Crystal & Space group & System & Theory & Result \\
\hline
Ga4NP3 & P3m1 & under uniaxial strain of +1% in the [1-100] direction & PBEsol & energy relative to the unstrained structure 0.616 meV per atom; applied uniaxial stress (σ > 0 for tension) 1.201 GPa \\
Mg4MnCd3S4Te4 & Cm & under uniaxial strain of +3% in the [010] direction & MACE-MPA-0+D3(BJ) (machine-learned potential) & energy relative to the unstrained structure 3.224 meV per atom; applied uniaxial stress (σ > 0 for tension) 1.215 GPa \\
SnZrO3 & Amm2 & +0.5% biaxial strain in the (010) plane & PET-OMat-S (machine-learned potential) & energy relative to the unstrained structure 0.437 meV per atom; average of the two in-plane principal stresses (tension taken as positive) 0.922 GPa \\
AuSnSb & P213 & +1% biaxial strain in the (001) plane & PET-MAD-S 1.6 (machine-learned potential) & energy relative to the unstrained structure 1.747 meV per atom; average of the two in-plane principal stresses (tension taken as positive) 1.109 GPa \\
intermetallic Ni12AlAgCu2 & P-1 & biaxially strained by -1.5% in the (010) plane & EAM (force field) & energy relative to the unstrained structure 3.385 meV per atom; average of the two in-plane principal stresses (tension taken as positive) -3.172 GPa \\
InGa6N7 & R3m & -1.5% uniaxial strain along [1-100] & PET-OMAD-S+D3(BJ) (machine-learned potential) & energy relative to the unstrained structure 1.934 meV per atom; applied uniaxial stress (σ > 0 for tension) -3.524 GPa \\
ordered SrAgP0.5Sb0.5 & P-6m2 & biaxially strained by +3% in the (10-10) plane & r2SCAN & energy relative to the unstrained structure 12.85 meV per atom; average of the two in-plane principal stresses (tension taken as positive) 2.550 GPa \\
In5AlP4Sb2 & Cm & under uniaxial strain of -1% in the [010] direction & optPBE-vdW & energy relative to the unstrained structure 0.665 meV per atom; applied uniaxial stress (σ > 0 for tension) -0.733 GPa \\